HfCl4 adsorbed on a full inhibitor layer of imidazole (bound by imidazole → C3H3N2* + ½ H2; 6.1 per nm²) on clean copper (111) surface (supercell area of 1.48 nm²) was studied in r2SCAN+rVV10, where its nearest-neighbour distance from the molecule's Hf to inhibitor H equals 3.16 angstrom, its height of the precursor's Hf relative to the undisturbed layer's topmost non-H atom equals 3.1 angstrom and its Q_Bader(adsorbate) equals -0.16 e. Within r2SCAN+rVV10, HfCl4 adsorbed on a full inhibitor layer of butyltrihydroxysilane (bound by Si(nBu)(OH)3 → SiC4H11O3* + ½ H2; 5.1 per nm²) on clean ruthenium (0001) surface (supercell area of 1.57 nm²) is found to have a nearest-neighbour distance from the molecule's Hf to inhibitor H of 2.85 angstrom, a height of the precursor's Hf relative to the undisturbed layer's topmost non-H atom of 1.9 angstrom and a Q_Bader(adsorbate) of 0.01 e.